ordered In₀.₅Al₀.₅P (Pmmn, #59) was studied in DFT-PBEsol, where its formation energy from the elements equals -0.2 eV/atom.
CsBrF2 (R-3m) was studied in DFT-r2SCAN, where its softest optical mode frequency at q = 0 (negative if unstable) equals 73.75 cm-1, its mean electronic dielectric constant ε∞ equals 2.591, its long-wavelength index of refraction (isotropic average) equals 1.610 and its optical birefringence (extraordinary minus ordinary) equals 0.225.
Within DFT-PBEsol, MoTi₄C₅ (I4/m, #87) is found to have a softest optical mode frequency at q = 0 (negative if unstable) of 228.4 cm-1, a basal-plane ρe-ph at 300 K of 27.11 uOhm cm, a phonon-limited electrical resistivity ρc at 300 K of 30.01 uOhm cm, a λ of 0.503 and an electronic mean free path at T = 300 K of 5.606 nm.
Ca₄PCl₅ (C2/m, #12) (uniaxial [100] strain of -2%) was studied in DFT-r2SCAN, where its maximum first-shell bond length around calcium equals 2.909 Å and its avg. transverse strain εT equals 0.390 %.